Calculated properties

compound	space group	method	remark	ΔH$_{f}$ [eV/atom]
strontium nickel germanide Sr$_{2}$NiGe	R3m	TM	doubtful: it includes the strain energy of another functional's geometry	-0.37
MnCu$_{4}$TeSe$_{3}$	Cm	r²SCAN	-	-0.31
Au$_{2}$KAsO$_{4}$	I$\bar{4}$2m	r²SCAN	-	-0.83
ordered IrRhZnAl$_{0.75}$In$_{0.25}$	P$\bar{4}$2m	r²SCAN+SOC	doubtful: it includes the strain energy of another functional's geometry	-0.63
lanthanum lutetium sulfide LaLuS$_{3}$	Pnma	MS1	doubtful: it includes the strain energy of another functional's geometry	-2.27
Ti$_{3}$Te$_{2}$Se$_{2}$	Pm	revTPSS	doubtful: it includes the strain energy of another functional's geometry	-1.06
ordered Sn$_{0.2}$Ge$_{0.8}$Se$_{0.1}$S$_{0.5}$Te$_{0.4}$	Amm2	PET-MAD-S 1.6 (machine-learned potential)	-	-0.12
Zn8N4H3F	C222	r²SCAN	-	-0.16
La8Al2Ge	C2/m	LDA	doubtful: it includes the strain energy of another functional's geometry	-0.25
intermetallic TiAg$_{4}$Al	Cmmm	PET-MAD-S 1.6 (machine-learned potential)	-	0.01
cesium copper zinc selenide CsCuZnSe$_{2}$	Cmme	PBEsol+D3	doubtful: it includes the strain energy of another functional's geometry	-0.68
SrCaHgAs2	Cmc21	HSE06	-	-1.02
Bi$_{3}$SbO$_{2}$S$_{4}$	Cm	SevenNet-0 (machine-learned potential)	-	-0.61
intermetallic MgRu$_{2}$Sn$_{2}$	P4/mbm	PBEsol	-	-0.16
PbBiPO5	P-1	BLYP	doubtful: it includes the strain energy of another functional's geometry	-1.64
ordered CsI$_{1.5}$Br$_{0.5}$	Cm	PBEsol	-	-1.33
intermetallic Mn$_{2}$FeGa	Fm$\bar{3}$m	HSE06	doubtful: it includes the strain energy of another functional's geometry	0.21
intermetallic La$_{8}$Ag$_{6}$CuAu	I4/mmm	r²SCAN	-	-0.33
iron boride Fe$_{3}$B$_{2}$	P4/mbm	PBEsol	-	-0.36
intermetallic Y$_{2}$Au	Pnma	OFR2	doubtful: it includes the strain energy of another functional's geometry	-0.67
strontium chromium molybdenum oxide Sr$_{4}$CrMoO$_{8}$	Cmmm	LDA	doubtful: it includes the strain energy of another functional's geometry	-3.06
CoCuSn4	P4/mmm	PBEsol	-	-0.07
Ta$_{2}$CN	P$\bar{6}$m2	MS1	doubtful: it includes the strain energy of another functional's geometry	-0.62
Ga4SnSb2Te	Fmm2	r²SCAN	-	-0.19
titanium niobium arsenide TiNb$_{2}$As	I$\bar{4}$	PBEsol	-	-0.56
Y4ScSiTe5	C2/m	MACE-MPA-0 (machine-learned potential)	-	-1.30
MoKCsOF$_{5}$	Imm2	LDA	doubtful: it includes the strain energy of another functional's geometry	-2.92
Ac$_{4}$Se$_{2}$TeSH$_{4}$	C2/m	PET-OMat-S+D3(BJ) (machine-learned potential)	-	-1.48
intermetallic PtAg$_{2}$	P2/m	HSE06	doubtful: it includes the strain energy of another functional's geometry	-0.03
vanadium aluminum boride V$_{2}$Al$_{2}$B	Amm2	TM	doubtful: it includes the strain energy of another functional's geometry	-0.09
hafnium tungsten palladium silicide HfW$_{3}$Pd$_{4}$Si$_{4}$	Pm	optB86b-vdW	doubtful: it includes the strain energy of another functional's geometry	-0.38
CeCu₂K₂S₄	C2/m, #12	PET-OMat-S (machine-learned potential)	-	-1.20